Crystal; Case; Method; Remark; Average back-bond ICOHP to Rh before surface modification (bonds that stay intact, surface Rh that receives 1 added Br) [eV]; Mean ICOHP per intact Rh–Rh back bond in the modified surface, surface Rh carrying 1 added Br [eV]
clean Rh(111) surface after uptake of 4.0 Br atoms/nm²; surface unit cell of 0.75 nm²; r²SCAN+rVV10; "from a provisional projection; r2SCAN+rVV10's magnetism here may be an artefact"; -1.27; -1.21